a-SiO<sub>2</sub>, surface OH number density = 4.1 per nm², etch step (*O)3Si(OH) + HF(g) → (*O)3SiF + H2O(g) (HF replacing OH), Si site with initial Si–O bond lengths of 1.60, 1.63, 1.64 and 1.64 Å, cell area 1.45 nm² by rev-vdW-DF2//r2SCAN+rVV10 (remark: r2SCAN+rVV10 missed its lab check on barriers; one patch of a glass that a learned potential made; one site of one small amorphous model; the surface is metastable, as it has a lower form) → activation barrier relative to the adsorbed state 1.21 eV, TS energy relative to separated reactants 0.69 eV, transition-state energy relative to the adsorbed products 1.12 eV
second transition state in the aqueous cleavage of the Si-O bond of Si(CH3)(OH)2-OSiH3 (a cluster model of a low-k organosilicate) by H2F3⁻, 3 further explicit waters, etchant at 1 mol/L, associative path; at this point: H transfer by B3LYP-D4/C-PCM → Si–O distance to the leaving group 1.670 Å, abs(ν<sub>imag</sub>) 130 cm⁻¹
bcc Mo(110) / 4 atomic planes of Mo2N (fcc metal with ordered N in half of its octahedral holes)(001) / bcc Mo(110) junction, bottom-to-top order, 8:3:8 commensurate interface supercell (surface cells per layer), max. strain 3.2%, layer-to-layer twist of close-packed rows 8°, then 8° by DFT-PBEsol (remark: the same calculation in r2SCAN missed its lab check; an idealized interface; a layer is distorted or partly rebuilt; a lower structure may exist) → adhesion energy per unit area at the upper Mo/Mo<sub>2</sub>N interface 4.37 J m⁻²
H-terminated GaN(000-1), reaction Mg(C5H5)2(g) + H* → MgC5H5* + C5H6(g) (exchange with a surface group; the molecule's C atom bonds to the surface group's H atom, and the rest of the molecule stays on the surface) at a surface N atom, 0.75 ML H coverage, 1.05 nm² surface cell by RPBE//r2SCAN+rVV10 (remark: not checked against measurements; a lower path may exist) → activation energy referenced to an intermediate 1.30 eV, transition state energy with respect to the isolated reactants 1.80 eV, reverse activation energy from an intermediate 0.15 eV
Cu, substitutional palladium dopant by RPBE (remark: the same calculation in PBEsol missed its lab check) → one third of the trace of the isotropic elastic dipole tensor, Tr(P)/3 (positive if the defect expands the lattice) 3.0 eV
a-InGaZnO<sub>4</sub> at a low density of 4.75 g/cm³, O atom (bonded to 3 In at 2.04 to 2.13 Å) (the higher in coupling of 2 such), quenched, defect-free, sample ID 4 by DFT-r2SCAN (remark: such values missed their lab check; a learned potential made the glass) → ¹⁷O quadrupolar coupling constant C_Q 5.17 MHz, electric field gradient asymmetry parameter 0.56
atomic F adsorbed on bare rutile GeO2(110), coverage 0.93 per nm² by HSE06-D3//r2SCAN+rVV10 (remark: not checked against measurements; the program warned about an electronic state; a self-trapped state could be lower; the gap nearly closes, so it's sensitive to the cell and method; depends on the slab's thickness) → E<sub>slab</sub>+ads − E<sub>slab</sub> − E<sub>ads</sub>,free -1.44 eV, ΔE<sub>ads</sub> relative to ½ F<sub>2</sub>(g) -0.67 eV
H-terminated Si(100)-(2×1), one H per surface dimer atom, inhibitor layer of acetic acid (bound by AcOH + H* → C2H3O2* + H2), 0.8 molecules per nm² in a 1.18 nm² surface cell by r2SCAN+rVV10 (remark: this layer may not form) → mean d(O-Si) of the bonds to the surface 1.71 Å, average Bader charge on each molecule's largest adsorbed fragment -0.87 e, change in the cell's dipole moment from the uninhibited surface (positive if its positive end points outward) 0.30 e Å
gas-phase dissociative electron attachment e⁻ + GeMe3(NH2) → GeMe3⁻ + NH2 by CCSD(T)//ωB97X-D3(BJ) (remark: not checked against measurements) → E<sub>th</sub> (thermochemical, 0 K) 2.59 eV
free-standing (111) slab of monoclinic (P21/c) HfO<sub>2</sub> with 5 cation layers, surface loading of 1 HCl for every 49 Å² of each face by r2SCAN on r2SCAN+rVV10 geometries (remark: not checked against measurements) → specific surface energy (mean of both faces, relative to the crystal and free HCl at 0 K) 0.8 J m⁻², formation energy relative to monoclinic P21/c bulk and gas-phase HCl at 0 K 256.9 meV per cation, adsorption energy per HCl relative to the bare film (negative if favorable) -1.941 eV
gas-phase reaction PH2(OSiMe3) → PH + SiMe3(OH) by CCSD(T)//PBE0-D3(BJ) (remark: not checked against measurements; the products need a change of spin) → H<sub>TS</sub> − H<sub>reactants</sub> at 298 K, single step 271.2 kJ/mol
clean (0001) surface of ruthenium, reaction Hf(MeCp)2Me(OMe) → C14H19HfO* + H* (by C-H scission; Hf(MeCp)2Me(OMe) = methoxo(methyl)bis(methylcyclopentadienyl)hafnium) at a full inhibitor layer of trimethoxy(propyl)silane (bound by Si(nPr)(OMe)3 → SiC6H15O3* + ½ H2; 1.9 per nm²), supercell area 1.57 nm², p<sub>gas</sub> = 10 Pa by transition-state theory on optB88-vdW//r2SCAN+rVV10 (remark: not checked against measurements; with estimated vibrations) → activation energy of the reaction from the adsorbed state, from the local Arrhenius slope at 250 °C 2.09 eV, log10 of the first-order rate constant for reaction of the adsorbed species, in s⁻¹, at 250 °C -9.6, log10 of the probability of reaction per gas-surface collision at 250 °C -19.8
NH<sub>3</sub> on NH/Ir(111) at a precoverage of 7.8 NH/nm², supercell area of 1.03 nm² by rev-vdW-DF2 → shortest N-Ir distance (adsorbate N, surface Ir) 2.17 Å, d<sub>max</sub>(N-H) within the adsorbate 1.03 Å
α-WB in I41/amd, r2SCAN structure by HSE06 + Boltzmann transport with a constant relaxation time (remark: the same calculation in r2SCAN missed its lab check on Hall coefficients for a constant mean free path) → low-field ordinary Hall constant at 295 K for a field applied along the a direction (positive if hole-like) -1.11 ×10⁻¹⁰ m³/C, low-field ordinary Hall coefficient R<sub>H</sub> at 295 K for B ∥ c -0.354 ×10⁻¹⁰ m³/C, ordinary Hall coefficient R<sub>0</sub> in the weak-field limit at 295 K, averaged over directions (negative for electron-like carriers) -0.858 ×10⁻¹⁰ m³/C
gas-phase reaction SiMe4 + H2O → SiMe3(OH) + CH4 by transition-state theory on PBE0-D3(BJ) (remark: not checked against measurements; the barrier from the reactants' complex may be much higher) → log10 of the pseudo-first-order rate constant in s⁻¹ at 100 Pa of co-reactant and 200 °C -18.2, log10 of the pseudo-first-order rate constant in s⁻¹ at 100 Pa of co-reactant and 300 °C -14.5, log10 of the pseudo-first-order rate constant in s⁻¹ at 100 Pa of co-reactant and 400 °C -11.9
Ga<sub>2</sub>O<sub>3</sub> with an amorphous structure, O atom (bonded to 3 Ga; 3.90 Å from the defect) at an O vacancy (charge +2; the missing O was bonded to 3 Ga; nearest metals Ga at 2.1 Å, Ga at 2.1 Å, Ga at 2.3 Å, Ga at 2.7 Å and Ga at 3.1 Å) by DFT-r2SCAN (remark: not checked against measurements; a learned potential made the glass; without the cell's charged background, about 0.2 eV higher per unit of positive charge; with the core hole its sign may differ) → O 1s binding energy shift without final-state effects, relative to the O average in the defect-free film 0.70 eV, initial-state ΔBE(O 1s) vs. the same atom without the defect 0.85 eV
LiF(100), reaction Li(acac)* → Li vacancy + Li(acac)(g) at a top Li atom (originally bonded to 5 F), 1.18 nm² cell by HSE06-D3(BJ)//r2SCAN+rVV10 (remark: not checked against measurements) → desorption energy of the etching product 2.65 eV
Hf<sub>0.5</sub>Zr<sub>0.5</sub>O<sub>2</sub>:Gd (18.8 cat%) in the monoclinic P21/c phase with compensating V_O on 4.69% of sites, fully relaxed, single Hf<sub>13</sub>Zr<sub>13</sub>Gd<sub>6</sub>O<sub>61</sub> SQS by DFT (LDA) → orientationally averaged static dielectric constant, clamped cell 17.8, smallest principal value of ε<sub>r</sub>^S (static) 15.7, intermediate principal component of the static permittivity tensor (clamped) 18.4, highest principal static relative permittivity at constant strain 19.4
dissociation of gaseous GeI into Ge and I atoms by CCSD(T)//ωB97X-D3(BJ) (remark: not checked against measurements; an atom's spin-orbit lowering may be too small) → BDE at 0 K 2.77 eV
slab model of the orthorhombic Pbcn Hf<sub>0.5</sub>Zr<sub>0.5</sub>O<sub>2</sub> (010) surface (free-standing, 2 cation layers), bare slab with cations ordered in alternating Hf and Zr planes, Miller indices for a 4.9 × 5.7 × 5.2 Å cell by r2SCAN+rVV10 (remark: not checked against measurements; it may have no barrier to the lower form; only metastable) → layer-resolved ECoN, cation layer 1 from the higher-E<sub>vac</sub> surface 4.9, layer-resolved ECoN, cation layer 2 from the higher-E<sub>vac</sub> surface 4.9
first transition state in the aqueous cleavage of the Si-Si bond of SiH2(OH)-Si(SiH3)3 (a cluster model of silicon) by F⁻, 3 further explicit waters, etchant at 1 mol/L, associative path; at this point: Si-F forms by ωB97M-V/SMD//B3LYP-D4 → WBI of the Si–Si bond to the leaving group 0.91, q<sub>IAO</sub>(central Si) 0.95 e, intrinsic atomic orbital (IAO) charge of the departing silicon -0.22 e, Wiberg bond index of the forming Si–F bond 0.19
gas-phase reaction Ti(nPr)Cl3 → TiHCl3 + propene by PBE0-D3(BJ) (remark: not checked against measurements; the saddle lies below the separated products) → H<sub>TS</sub> − H<sub>reactants</sub> at 298 K, single step 128.0 kJ/mol, entropy of activation at 298 K and 1 bar (one step) -10 J/(mol K)
gaseous Hf(SiMe3)(NMe2)3 by PBE0-D3(BJ) → Hf-Si bond length (central atom to ligand) 2.746 Å, Hf-N bond length (central atom to ligand) 2.016 Å, partial charge on the central Hf from IAO population analysis 1.17 e, QTAIM charge on the central Hf 2.21 e
isolated Al atom on defective free-standing ML 1T-ZrS<sub>2</sub> (one V_S, upper S sublayer), adsorbed from above, 47-atom sheet supercell by r2SCAN+rVV10 (remark: the spin state depends on the k-mesh) → HOMO energy relative to the vacuum level on the atom's side -5.15 eV, LUMO energy relative to the vacuum level on the atom's side -5.02 eV